DFT results

We ran HSE on interstitial H near the interface of amorphous Y2O3 on amorphous SiO2 (2.0 Å into the amorphous SiO2 from interface 1, bonded to 1 O at charge +1, bonded to 1 Si at charge -1) (remark: one site in one model; a metastable level; includes a wider rearrangement of the stack; the H stays a proton, with its electrons on the stack's own atoms; this method missed its lab check) and found that its defect level (+1/0) above EV of a-Y₂O₃ is 4.86 eV, its trap level (+1/0) below EC of a-Y₂O₃ is 0.29 eV, its defect level (+1/0) above EV of a-SiO₂ is 6.28 eV and its trap level (+1/0) below EC of a-SiO₂ is 1.19 eV.